* Fm-3m TmN (100)/P42/mnm MgTa2O6 (100) interface: r2SCAN+rVV10 ideal work of separation (W_sep) 0.655 J m-2, shortest interatomic distance across the interface 2.41 Å, dipole potential step across the interface -1.08 eV
* P4/mmm MnIr (110)/F-43m BeTe (110) interface: r2SCAN+rVV10 (remark: this method failed a lab check: work of separation) ideal work of separation (W_sep) 2.16 J m-2
* F-43m LiZnP (110)/I-42d CuInS2 (110) interface: r2SCAN+rVV10 ideal work of separation (W_sep) 1.42 J m-2, shortest interatomic distance across the interface 2.29 Å, dipole potential step across the interface -0.817 eV
* Aea2 Si2CN4 (100)/Fm-3m NaBr (110) interface: r2SCAN+rVV10 ideal work of separation (W_sep) 0.456 J m-2, shortest interatomic distance across the interface 2.37 Å, dipole potential step across the interface 0.837 eV
* P212121 GeF2 (101)/R-3 NiTiO3 (0001) interface: r2SCAN+rVV10 ideal work of separation (W_sep) 0.853 J m-2, shortest interatomic distance across the interface 1.99 Å, dipole potential step across the interface 1.42 eV
* I41/amd Sn (100)/Pa-3 PdAs2 (111) interface, lattice match 2: r2SCAN+rVV10 ideal work of separation (W_sep) 1.63 J m-2, shortest interatomic distance across the interface 2.62 Å, ΔΦ (Sn relative to PdAs2) -0.433 eV
* P-3m1 SnSe2 (0001)/I41/amd ScVO4 (101) interface: r2SCAN+rVV10 ideal work of separation (W_sep) 0.375 J m-2, shortest interatomic distance across the interface 2.93 Å, dipole potential step across the interface -0.218 eV
* CuIn3P2S2 (P-4m2): r²SCAN magnetic moment per atom 0.0 μB per atom
* Pm-3m ZrIr3 (100)/Fm-3m MgO (100) interface: r2SCAN+rVV10 shortest interatomic distance across the interface 2.35 Å, dipole potential step across the interface 1.97 eV
* WSSe/PtTeSe van der Waals heterostructure: HSE06 with r2SCAN's spin-orbit shift computed energy gap of PtTeSe 1.13 eV, computed energy gap of WSSe 1.90 eV
* Fm-3m Cs2TeCl6 (100)/Pbca HfO2 (010) heterointerface: r2SCAN+rVV10 with HSE06 band edges ΔE_v (Cs2TeCl6 relative to HfO2) -0.0159 eV, ΔE_c (Cs2TeCl6 relative to HfO2) -2.84 eV
* Cmcm ZrSi2 (021)/R-3m Bi2Se3 (0001) interface: r2SCAN+rVV10 (remark: this method failed a lab check: work of separation) ideal work of separation (W_sep) 0.435 J m-2
* P6/mmm YB2 (10-10)/P63/m Ba4Ta2O9 (0001) interface: r2SCAN+rVV10 shortest interatomic distance across the interface 2.24 Å
* P2/c ScTaO4 (110)/Cmc21 Cs2S3 (010) interface: r2SCAN+rVV10 ideal work of separation (W_sep) 0.638 J m-2, shortest interatomic distance across the interface 2.61 Å, dipole potential step across the interface 2.17 eV
* Fm-3m Cu (110) on Pa-3 PtAs2 (110), lattice match 2: r2SCAN+rVV10 with HSE06 band edges (remark: this method failed a lab check: a barrier's change between two metals on one substrate) n-SBH 0.293 eV
* Rh(111) on SiO2(101) (α-cristobalite structure): r2SCAN+rVV10 vertical distance across the interface 2.26 Å
* Ca2Pt3O8 (R-3m): r²SCAN E_form -1.5 eV per atom
* HfGe2 in contact with CdTe (001): r2SCAN with HSE06 band edges (remark: this method failed a lab check: a barrier's change between two contacts on one III–V crystal; this method failed a lab check: a barrier's change between two nitrides or other such compounds on Si or Ge) n-SBH 0.267 eV, p-SBH 0.976 eV
* I-43d Bi4Ge3O12(110) on F-43m AlSb(110): r2SCAN+rVV10 with HSE06 band edges ΔE_v (Bi4Ge3O12 relative to AlSb) -2.35 eV, ΔE_c (Bi4Ge3O12 relative to AlSb) 0.682 eV
* Bi(0001) on Ta2O5(110) (B-type pentoxide structure): r2SCAN+rVV10 with HSE06 band edges n-SBH 2.10 eV
* Zr2TaC2 (C2/c): r²SCAN E_form -0.8 eV per atom
* P-3m1 CaCd2P2(10-11) on Pmn21 Cu3PSe4(010): r2SCAN+rVV10 ideal work of separation (W_sep) 0.602 J m-2, shortest interatomic distance across the interface 2.18 Å, dipole potential step across the interface -0.680 eV
* Pnma IrGe (001)/Fm-3m Cu (100) interface: r2SCAN+rVV10 ideal work of separation (W_sep) 2.79 J m-2, shortest interatomic distance across the interface 2.25 Å, ΔΦ (IrGe relative to Cu) 0.0587 eV
* Pd (111)/1L-SnO: r2SCAN+rVV10 (remark: the sheet didn't stay whole) energy per unit area to separate the interface into unrelaxed slabs 2.43 J m-2, out-of-plane spacing between the 2D layer and the electrode 2.17 Å, WF of the contact 5.32 eV, shift of the vacuum level caused by the 2D overlayer -1.21 eV
* Cr (110) coating on orthorhombic perovskite-structured SrHfO3 (001): r2SCAN+rVV10 vertical distance across the interface 1.40 Å
* P63/mmc WS2 (0001)/R-3 MgPdF6 (0001) interface, lattice match 2: r2SCAN+rVV10 ideal work of separation (W_sep) 0.441 J m-2, shortest interatomic distance across the interface 2.84 Å, dipole potential step across the interface -2.93 eV
* Pm-3m SrTiO3 (110)/F-43m ZnTe (110) heterointerface, lattice match 2: r2SCAN+rVV10 with HSE06 band edges ΔE_v (SrTiO3 relative to ZnTe) -2.60 eV, ΔE_c (SrTiO3 relative to ZnTe) -1.29 eV
* P212121 BaGeO3 (001)/P42/mnm MgF2 (101) interface: r2SCAN+rVV10 ideal work of separation (W_sep) 0.969 J m-2, shortest interatomic distance across the interface 2.08 Å, dipole potential step across the interface -1.85 eV
* junction between HgMgS (Hg fraction 0.6875) and Hg0.5625Zn0.25Mg0.1875S, (001) orientation, at the in-plane lattice constant of MgS0.3125Se0.6875: HSE06+SOC ΔE_c (Hg0.5625Zn0.25Mg0.1875S relative to Hg0.6875Mg0.3125S) 0.149 eV, ΔE_v (Hg0.6875Mg0.3125S relative to Hg0.5625Zn0.25Mg0.1875S) -0.000802 eV, computed energy gap of Hg0.6875Mg0.3125S 1.33 eV, computed energy gap of Hg0.5625Zn0.25Mg0.1875S 1.48 eV
* Fm-3m Cu (100)/Pa-3 SrN2O6 (100) interface: r2SCAN+rVV10 shortest interatomic distance across the interface 2.07 Å, dipole potential step across the interface -0.0446 eV
* Fm-3m Rb2Se (110)/Immm LiC (101) heterointerface: r2SCAN+rVV10 with HSE06 band edges ΔE_v (Rb2Se relative to LiC) 2.18 eV, ΔE_c (Rb2Se relative to LiC) 0.166 eV
* CoAl (110) coating on TiO2-terminated cubic perovskite-structured SrTiO3 (001): r2SCAN+rVV10 (remark: this method failed a lab check: a work of adhesion's change between two substrates) separation work 1.50 J m-2, work of adhesion W_ad (at most 2γ_metal) 1.50 J m-2, Young–Dupré contact angle 116 °